First-principles data

HSE06 gives Mg₃MoO₆ in R3, rhombohedral a least vertical distance from the electrons' band to the next, near its edge, in HSE06, up to 5 eV of 0.19 eV. HSE06 predicts that YIn(BO₃)₂ in R3̄, rhombohedral has a least vertical distance from the electrons' band to the next, near its edge, in HSE06, up to 5 eV of 2.14 eV. HSE06 gives gamma-Ba₄Ta₂O₉ in P6₃/m, hexagonal a least vertical distance from the electrons' band to the next, near its edge, in HSE06, up to 5 eV of 0.12 eV. HSE06 gives PbGaO(BO3) in Pnma a least vertical distance from the electrons' band to the next, near its edge, in HSE06, up to 5 eV of 0.25 eV. HSE06 gives tetragonal BaWO₄ a least vertical distance from the electrons' band to the next, near its edge, in HSE06, up to 5 eV of 0.00 eV. HSE06 gives SrY₂O₄ in Pnma, orthorhombic a least vertical distance from the electrons' band to the next, near its edge, in HSE06, up to 5 eV of 0.41 eV. HSE06 predicts that Ba₂AuScO₄ in P4/mmm, tetragonal has a least vertical distance from the electrons' band to the next, near its edge, in HSE06, up to 5 eV of 2.19 eV. HSE06 gives YInO₃ in Pnma, orthorhombic a least vertical distance from the electrons' band to the next, near its edge, in HSE06, up to 5 eV of 2.26 eV. HSE06 predicts that LaSb₃O₉ in Cmcm, orthorhombic has a least vertical distance from the electrons' band to the next, near its edge, in HSE06, up to 5 eV of 1.14 eV. HSE06 gives zircon-type ScAsO₄ a least vertical distance from the electrons' band to the next, near its edge, in HSE06, up to 5 eV of 1.12 eV. HSE06 gives Bi3AlO6 in Cmc21 a least vertical distance from the electrons' band to the next, near its edge, in HSE06, up to 5 eV of 0.28 eV. HSE06 gives La₂GaN₃ in C2/c, monoclinic a least vertical distance from the electrons' band to the next, near its edge, in HSE06, up to 5 eV of 0.01 eV. HSE06 gives Be₂GeSiN₄ in Pc, monoclinic a least vertical distance from the electrons' band to the next, near its edge, in HSE06, up to 5 eV of 0.35 eV. HSE06 predicts that Mg₂TaN₃ in Cmc2₁, orthorhombic has a least vertical distance from the electrons' band to the next, near its edge, in HSE06, up to 5 eV of 0.74 eV. HSE06 gives CuInW₂O₈ in C2/c, monoclinic a least vertical distance from the electrons' band to the next, near its edge, in HSE06, up to 5 eV of 0.28 eV. HSE06 predicts that Ba3Sn2O7 in I4/mmm has a least vertical distance from the electrons' band to the next, near its edge, in HSE06, up to 5 eV of 1.88 eV. HSE06 predicts that clinopyroxene CaZnGe2O6 in C2/c has a least vertical distance from the electrons' band to the next, near its edge, in HSE06, up to 5 eV of 2.39 eV. HSE06 gives Ba₂ZnO₃ in C2/c, monoclinic a least vertical distance from the electrons' band to the next, near its edge, in HSE06, up to 5 eV of 0.64 eV. HSE06 gives Ca₂YW₂O₈(AsO₄) in I4₁/a, tetragonal a least vertical distance from the electrons' band to the next, near its edge, in HSE06, up to 5 eV of 0.00 eV. HSE06 gives TlPaO₃ in Pm3̄m, cubic a least vertical distance from the electrons' band to the next, near its edge, in HSE06, up to 5 eV of 0.32 eV. HSE06 predicts that spinel ZnSc₂O₄ has a least vertical distance from the electrons' band to the next, near its edge, in HSE06, up to 5 eV of 0.67 eV. HSE06 gives NaTa₃O₈ in Ibam, orthorhombic (carriers: electrons) a least vertical distance from the electrons' band to the next, near its edge, in HSE06, up to 5 eV of 0.84 eV. HSE06 gives Sc₂TiO₅ in Cmc2₁, orthorhombic a least vertical distance from the electrons' band to the next, near its edge, in HSE06, up to 5 eV of 0.00 eV. HSE06 predicts that Aurivillius-phase SrBi₂Ta₂O₉ in Cmc2₁, orthorhombic has a least vertical distance from the electrons' band to the next, near its edge, in HSE06, up to 5 eV of 0.03 eV.